Computed values

WTa2N3 (No. 189), (10-10) facet, 4.5 Å slab by GGA-PBEsol => mean distance to the nearest neighbour 1.986 Å, distance between the film's outermost nuclei 3.322 Å, shortest distance between two atoms 1.963 Å
C54 TiSi2 (No. 70), point defect Hf_Ti, 1/12 substitution by r²SCAN => density of states within about 0.4 eV of the Fermi level 0.329 states/eV per atom
AuCu3-type Sn3Y by revTPSS => density of states within about 0.4 eV of the Fermi level 0.511 states/eV per atom
Ga5InSe6 (No. 8) by PET-OMat-S+D3(BJ) (machine-learned potential) => volume 25.3 Å³ per atom
InGa2AlO6 (R3) by GGA-PBEsol => lattice constant a 5.069 Å, lattice constant c 13.59 Å
In3PAs2 (Imm2), (010) surface, 6.4 Å film by PW91 => electron affinity 4.42 eV
HfO2 (Pbca), (001) surface, 5.1 Å film by GGA-PBE => ionization potential 7.30 eV
Mg2Hg2ZnTe5 (Cm), neutral Mg interstitial, 30-atom cell, from the pure elements by SCAN (remark: doubtful: it includes the strain energy of another functional's geometry) => defect formation energy -0.51 eV